Simulation summary

Within GGA-PBEsol, the band of the bend of OH bonded to Si (the higher in wavenumber of 2 such; one mode per cell) at the reacting site after the step O-HfCl3* + NH3 → O-HfCl2(NH2)* + HCl (earlier: HfCl4 binds at O-H and loses Cl as HCl) on α-cristobalite SiO2(101) with 4.9 single silanols per nm² (1.6 nm² cell) (remark: not checked against measurements; the product may have lower forms; rough, from few k-points) is found to have a sum of the two in-plane components of the infrared intensity per cell of 32 km/mol.
The band of the N-C stretch of CH2 bonded to C and N (mixed with the N-C stretch of CH3 bonded to N; skeletal bend at Hf bonded to three N and Si; 3 modes per cell) at the reacting site after the step Si-H* + Hf(NEtMe)4 → Si-Hf(NEtMe)3* + HNEtMe on H-terminated Si(111) (one H per surface Si atom) (computational cell 1.2 nm² in area) was studied in GGA-PBEsol (remark: not checked against measurements; the product may have lower forms; rough, from few k-points), where its sum of the two in-plane components of the infrared intensity per cell equals 86 km/mol.